Computed values

Crystal; Symmetry; Case; Functional; Remark; Result
clean (101̄0) facet of GaN; -; ordered monolayer of the thiol C11H22S (R-SH → RS* + H*, R = undec-10-enyl, H* on a surface anion), 4.06 molecules/nm², 2 per cell; optB88-vdW on rev-vdW-DF2 geometries; not checked against measurements; reaction energy per molecule relative to the uncoated surface and gas-phase molecules (negative = favorable) -3.93 eV
silicon-rich hydrogenated amorphous silicon nitride (SiN:H) with 13% H (modelled as Si52N56H16); -; reaction Si-H + HBr → Si-Br + H2 of one molecule with one Si-H bond, at one 1.5 Å bond picked for a low transition state and for a low product, with the attacked Si bonded to 1 H, 2 N and 1 Si, and the leaving H to 1 Si; r2SCAN on r2SCAN+rVV10 geometries; "the same calculation in r2SCAN+rVV10 missed its lab check on reaction energies; the glass is a bond-switching model"; reaction energy (relative to the gas-phase molecule and pristine glass, by-product in the gas phase, negative if exothermic) -1.12 eV
elementary step SiH₃N(CH₃)₂* → SiH₂N(CH₃)₂* + H* on tetragonal WSi₂(112) (Si termination) with N(CH₃)₂ pre-adsorbed at 4.0 per nm²; -; lateral cell area: 1.24 nm²; r2SCAN+rVV10//rev-vdW-DF2; the same calculation in rev-vdW-DF2 missed its lab check on clean surfaces' barriers; "activation barrier relative to the adsorbed reactant 1.19 eV; energy of the activated complex relative to the reactant in the gas phase 0.78 eV"
cubic zinc monosulfide; F4̄3m; substitutional S on the Zn site at the S-core 30° Shockley partial, Burgers vector 1/6⟨112⟩, line along ⟨110⟩, glide plane (111), core structure: glide set, unreconstructed, one defect per 15.2 Å of line; DFT (r2SCAN); not checked against measurements; "+2/0 charge-state transition energy at the dislocation core, referenced to the bulk valence band edge 1.04 eV; 0/-2 charge-state transition energy at the dislocation core, referenced to the bulk valence band edge 2.11 eV; charge transition level ε(+1/0) in the bulk, relative to the VBM 0.29 eV; charge transition level ε(0/-1) in the bulk, relative to the VBM 1.50 eV; charge transition level ε(-1/-2) in the bulk, relative to the VBM 1.82 eV"
bixbyite In2O3; Ia-3; Hf on In's site next to Mg on In's site, in its lowest form at each charge; HSEsol; "the supercell may bias an open shell's anisotropy; not checked against measurements"; "min. slope of formation energy vs. (001) biaxial tensile strain across orientational variants of the defect, q = +1, EF = VBM 15 meV/%; maximum dE_f/dε over defect orientations for biaxial tensile strain in the (001) plane, q = +1, EF at the VBM 100 meV/%; rate of change of the formation energy with uniaxial-stress tensile strain along [110], q = +1, Fermi energy at the valence band edge, lowest value over orientations 4 meV/%; upper limit over orientations of the formation energy vs. tensile strain slope, uniaxial stress along [110], charge +1, Fermi energy at the valence band edge 45 meV/%"
gas-phase dissociative electron attachment e⁻ + Mn(OH)(hfac) → Mn(hfac) + OH⁻; -; hfac: hexafluoroacetylacetonato; r2SCAN-D4//ωB97X-D3(BJ); not checked against measurements; Eth (thermochemical, 0 K) 2.59 eV
unsupported 5-cation-layer HfO₂ (111) slab cleaved from the cubic Fm-3m phase; -; 1 HF(ads) per side per cell, cell area 44 Å²; r2SCAN on r2SCAN+rVV10 geometries; "not checked against measurements; the film left that phase as it relaxed, and what it became depends on the search; sensitive to the arrangement of H"; magnitude of the vacuum-level offset between the two faces 0.00 eV
a free-standing (100) film of 6 cation layers cut from antipolar orthorhombic (Pbca) Hf0.5Zr0.5O2; -; indexed on a 10.0 × 5.2 × 5.1 Å cell, Hf and Zr in alternate planes, at -1.5% biaxial strain, bare; r2SCAN+rVV10; "this method missed its lab check; it may have no barrier to the lower form; only metastable"; "expansion (+) or contraction (−) of the 2–3 cation layer spacing relative to bulk (numbering starts at the face with the higher vacuum level) 0.3 %; expansion (+) or contraction (−) of the 3–4 cation layer spacing relative to bulk (numbering starts at the face with the higher vacuum level) -0.3 %; expansion (+) or contraction (−) of the 4–5 cation layer spacing relative to bulk (numbering starts at the face with the higher vacuum level) 0.2 %"